Calculated properties

## a single Ga adatom on Hf(0001)
PBEsol results
remark: the same calculation in r2SCAN+rVV10 missed its lab check on barriers
hopping diffusion barrier in the easiest direction: 0.252 eV

## a single Cr adatom on Cu(111)
PBEsol results
remark: the same calculation in r2SCAN+rVV10 missed its lab check on barriers
hopping diffusion barrier in the easiest direction: 0.027 eV